| Compound | Symmetry | System | Theory | Remark | Result |
|---|---|---|---|---|---|
| ordered LiZnP₀.₅As₀.₅ | R3m | (112̄0) surface, slab thickness = 4.1 Å | DFT-HSE06 | - | calculated bandgap 2.3 eV |
| hcp silver | P6₃/mmc | - | SCC-DFTB (tight binding) | - | DOS near E_F (about ±0.2 eV) 0.354 states/eV per atom; mean Fermi velocity ⟨v_F⟩ 10.76 10⁵ m/s |
| ordered SnSi₁.₅Ge₀.₅C₂ | R3m | (112̄0) surface, slab thickness = 6.8 Å | DFT (LDA) | - | vacuum work function 4.7 eV |
| potassium telluride (K₂Te) | Fm3̄m | (111) surface, slab thickness = 4.8 Å | DFT-r2SCAN | - | electron affinity χ 1.1 eV |
| ordered PdGe₀.₅Si₀.₅ | Pmn2₁ | (100) surface, slab thickness = 5.2 Å | DFT-PBE | - | vacuum work function 4.5 eV |
| scheelite-type HfSiO4 | I41/a | (001) surface, 5.3 Å film | CHGNet 0.3.0 (machine-learned potential) | - | surface energy per unit area 0.7 J/m^2 |
| ordered W₀.₆Mo₀.₄ | Fmmm | (010) surface, slab thickness = 6.7 Å | optB88-vdW | - | calculated bandgap 0.0 eV |
| B₂NP | R3m | (112̄0) surface, slab thickness = 8.7 Å | revPBE | doubtful: it includes the strain energy of another functional's geometry | surface energy per unit area 0.2 J/m^2 |
| rock-salt hafnium nitride | - | Sn_Hf, sublattice concentration 1/27 | DFT-r2SCAN | - | DOS near E_F (about ±0.4 eV) 0.277 states/eV per atom |
| LuTiO₃Cl | C2/m | (100) surface, slab thickness = 4.8 Å | CHGNet 0.3.0+D3(BJ) (machine-learned potential) | - | surface energy per unit area 0.9 J/m^2 |
| 3R-molybdenum diselenide | - | - | PET-MAD-S 1.6+D3(BJ) (machine-learned potential) | - | Voigt–Reuss–Hill shear modulus 33.81 GPa; Hill Young's modulus E_H 79.86 GPa; stiffness matrix element C11 165.4 GPa; stiffness matrix element C12 26.27 GPa; stiffness matrix element C13 9.74 GPa; stiffness matrix element C33 39.98 GPa |
| CoZn₃O₄ | Pm | Mg_Zn (site 3 of 3), sublattice concentration 1/12 | DFT-PBE | doubtful | DOS near E_F (about ±0.4 eV) 0.122 states/eV per atom |
| Sr₂ZrSnO₆ | I4/m | K_Sr, sublattice concentration 1/6 | DFT-PBE | - | cell length a 5.817 Å; lattice parameter c 8.336 Å; average distance from the dopant site to its 8 nearest neighbors 2.871 Å; relative change in volume per atom 0.874 % |
| ordered Ge₀.₅Si₂.₅N₄ | Pm | neutral V_N (site 8 of 8), 28-atom supercell, elemental reference states | DFT-PBEsol | - | defect formation enthalpy ΔH_f 5.5 eV |
| Mo2S3Se | - | sheet | DFT-r2SCAN | - | calculated maximum gap around the Fermi energy 1.648 eV; calculated E_LUMO − E_HOMO 1.648 eV |
| Hf₂ZrSe₆ | R3̄ | neutral V_Hf, 36-atom supercell, elemental reference states | DFT-PBE | doubtful: it includes the strain energy of another functional's geometry | defect formation enthalpy ΔH_f 7.0 eV |